amorphous InGaZnO4 (cooled at 3 K/ps), O atom (bonded to 2 Ga and 2 Zn at 1.84 to 2.14 Å), defect-free, quenched sample 6 by r²SCAN with semicore states (remark: such values missed their lab check; a learned potential made the glass; the sign means little, as η is near 1) -> electric quadrupole coupling constant C_Q of the O-17 nucleus -1.90 MHz
In-Zn-O in the amorphous phase (In:Zn at. ratio 2:1), O atom (bonded to 4 In; 3.02 Å from the defect) at interstitial H (charge -1; as H on metal; nearest metals Zn at 1.6 Å, Zn at 1.7 Å, In at 2.9 Å, In at 3.3 Å and Zn at 3.6 Å) by HSE06 on r²SCAN geometries (remark: such values missed their lab check; a learned potential made the glass; usually not the lowest form at this charge; includes a lasting rearrangement of the glass) -> electric quadrupole coupling constant C_Q of the O-17 nucleus -2.86 MHz
amorphous multicomponent oxide with In, Ga and Zn cations in a mole ratio of 1:4:1, O atom (bonded to 2 In, 1 Ga and 1 Zn; 3.28 Å from the defect) at interstitial H (charge -1; as H on metal; nearest metals In at 1.7 Å, Ga at 2.6 Å, In at 2.7 Å, Ga at 2.8 Å and Zn at 2.8 Å) by r2SCAN meta-GGA (remark: such values missed their lab check; a learned potential made the glass; usually not the lowest form at this charge) -> electric quadrupole coupling constant C_Q of the O-17 nucleus 2.14 MHz, ηQ 0.73
In-Zn-O in the amorphous phase (In:Zn at. ratio 1:2), O atom (bonded to 4 Zn; to 1 In and 2 Zn without the defect; 2.80 Å from the defect) at interstitial H (charge -1; as a hydroxyl; nearest metals Zn at 2.2 Å, Zn at 2.4 Å, Zn at 2.5 Å, In at 2.7 Å and In at 2.7 Å) by r2SCAN meta-GGA (remark: such values missed their lab check; a learned potential made the glass; metals trap two of the electrons, and in HSE06 such forms are almost never as stable as charge +1; includes a lasting rearrangement of the glass) -> electric quadrupole coupling constant C_Q of the O-17 nucleus 2.55 MHz, ηQ 0.53
Ga-Zn-O in the amorphous phase (Ga:Zn at. ratio 2:1), O atom (bonded to 3 Ga; 3.17 Å from the defect) at an O vacancy with one H 2.3 Å away (charge -1; as H on metal; the missing O was bonded to 2 Ga and 1 Zn; the metals nearest to the vacant site are Zn at 1.2 Å, Ga at 1.7 Å, Ga at 2.5 Å, Ga at 3.0 Å and Ga at 3.1 Å) by LAK on r²SCAN geometries (remark: such values missed their lab check; a learned potential made the glass; metals trap two of the electrons) -> electric quadrupole coupling constant C_Q of the O-17 nucleus 4.81 MHz
In-Ga-O in the amorphous phase (In:Ga at. ratio 1:5), O atom (bonded to 3 Ga; 3.20 Å from the defect) at an O vacancy (charge +2; the missing O was bonded to 1 In and 2 Ga; nearest metals Ga at 2.2 Å, In at 2.3 Å, Ga at 2.7 Å, Ga at 2.9 Å and Ga at 3.3 Å) by HSE06 on r²SCAN geometries (remark: such values missed their lab check; a learned potential made the glass) -> electric quadrupole coupling constant C_Q of the O-17 nucleus 5.69 MHz
amorphous In-Ga-Zn oxide (In:Ga:Zn = 3:2:1), O atom (bonded to 1 In and 2 Ga; 2.78 Å from the defect) at an O vacancy holding two H (charge +2; as one H on metal and a hydroxyl; the missing O was bonded to 2 In and 1 Ga; nearest metals In at 2.0 Å, In at 2.1 Å, Ga at 2.8 Å, Ga at 3.0 Å and Ga at 3.4 Å) by HSE06 on r²SCAN geometries (remark: such values missed their lab check; a learned potential made the glass) -> electric quadrupole coupling constant C_Q of the O-17 nucleus 5.38 MHz
In-Ga-O in the amorphous phase (In:Ga at. ratio 2:1), O atom (bonded to 3 In and 1 Ga; 2.71 Å from the defect) at an O vacancy holding one H (charge -1; as H on metal; the missing O was bonded to 2 In and 1 Ga; nearest metals Ga at 1.6 Å, In at 1.9 Å, In at 2.4 Å, In at 3.1 Å and Ga at 3.1 Å) by HSE06 on r²SCAN geometries (remark: such values missed their lab check; a learned potential made the glass; metals trap two of the electrons, and in HSE06 such forms are almost never as stable as charge +1; the sign means little, as η is near 1) -> electric quadrupole coupling constant C_Q of the O-17 nucleus -2.90 MHz
In-Ga-O in the amorphous phase (In:Ga at. ratio 1:2), O atom (bonded to 3 In and 1 Ga; 3.86 Å from the defect) at interstitial H (charge -1; as a hydroxyl; nearest metals Ga at 2.4 Å, In at 2.6 Å, Ga at 2.7 Å, Ga at 2.8 Å and Ga at 3.1 Å) by r2SCAN meta-GGA (remark: such values missed their lab check; a learned potential made the glass; metals trap two of the electrons, and in HSE06 such forms are almost never as stable as charge +1; includes a lasting rearrangement of the glass) -> electric quadrupole coupling constant C_Q of the O-17 nucleus 3.25 MHz, ηQ 0.39
amorphous multicomponent oxide with In, Ga and Zn cations in a mole ratio of 3:1:1, O atom (bonded to 4 In at 2.15 to 2.27 Å), defect-free, melt-quenched sample 6 by r²SCAN with semicore states (remark: such values missed their lab check; a learned potential made the glass) -> electric quadrupole coupling constant C_Q of the O-17 nucleus -1.24 MHz
In-Ga-O in the amorphous phase (In:Ga at. ratio 1:1), O atom (bonded to 2 In and 1 Ga; 2.93 Å from the defect) at interstitial H (charge +1; as a hydroxyl; nearest metals Ga at 2.3 Å, Ga at 2.4 Å, Ga at 2.7 Å, Ga at 2.8 Å and In at 2.9 Å) by LAK on r²SCAN geometries (remark: such values missed their lab check; a learned potential made the glass) -> electric quadrupole coupling constant C_Q of the O-17 nucleus 5.44 MHz
amorphous multicomponent oxide with In, Ga and Zn cations in a mole ratio of 4:1:1, O atom (bonded to 3 In; 2.42 Å from the defect) at an O vacancy (charge 0; the missing O was bonded to 4 In; nearest metals In at 1.8 Å, In at 2.0 Å, In at 2.4 Å, In at 2.7 Å and In at 3.6 Å) by r2SCAN meta-GGA (remark: such values missed their lab check; a learned potential made the glass; it may ionize in a larger cell) -> electric quadrupole coupling constant C_Q of the O-17 nucleus 5.61 MHz, ηQ 0.28
Ga-Zn-O in the amorphous phase (Ga:Zn at. ratio 5:1), O atom (bonded to 3 Ga and 1 Zn; 3.02 Å from the defect) at interstitial H (charge -1; as H on metal; nearest metals Ga at 1.6 Å, Ga at 2.7 Å, Ga at 3.2 Å, Ga at 3.2 Å and Zn at 3.4 Å) by r2SCAN meta-GGA (remark: such values missed their lab check; a learned potential made the glass; usually not the lowest form at this charge; includes a lasting rearrangement of the glass) -> electric quadrupole coupling constant C_Q of the O-17 nucleus 3.48 MHz, ηQ 0.09
amorphous In-Ga-Zn oxide (In:Ga:Zn = 2:3:1), O atom (bonded to 3 Ga; 3.64 Å from the defect) at an O vacancy with one H 3.9 Å away (charge -1; as H on metal; the missing O was bonded to 1 In, 2 Ga and 1 Zn; the metals nearest to the vacant site are Zn at 1.5 Å, Ga at 1.8 Å, Ga at 2.1 Å, Zn at 2.6 Å and In at 3.6 Å) by LAK on r²SCAN geometries (remark: such values missed their lab check; a learned potential made the glass; metals trap two of the electrons, and in HSE06 such forms are almost never as stable as charge +1) -> electric quadrupole coupling constant C_Q of the O-17 nucleus 4.76 MHz
amorphous multicomponent oxide with In, Ga and Zn cations in a mole ratio of 2:1:3, O atom (bonded to 2 Ga and 1 Zn; 3.53 Å from the defect) at an O vacancy holding one H (charge -1; as H on metal; the missing O was bonded to 2 In and 2 Zn; nearest metals Zn at 1.8 Å, Zn at 1.9 Å, In at 2.4 Å, In at 3.1 Å and Zn at 3.5 Å) by LAK on r²SCAN geometries (remark: such values missed their lab check; a learned potential made the glass; the structure isn't a minimum in HSE06; it may ionize in a larger cell; metals trap two of the electrons, and in HSE06 such forms are almost never as stable as charge +1) -> electric quadrupole coupling constant C_Q of the O-17 nucleus -3.85 MHz
Ga-Zn-O in the amorphous phase (Ga:Zn at. ratio 1:1), O atom (bonded to 2 Ga and 1 Zn; 2.67 Å from the defect) at an O vacancy (charge +2; the missing O was bonded to 1 Ga and 2 Zn; nearest metals Ga at 2.3 Å, Zn at 2.4 Å, Zn at 2.9 Å, Ga at 2.9 Å and Ga at 3.1 Å) by LAK on r²SCAN geometries (remark: such values missed their lab check; a learned potential made the glass) -> electric quadrupole coupling constant C_Q of the O-17 nucleus 6.53 MHz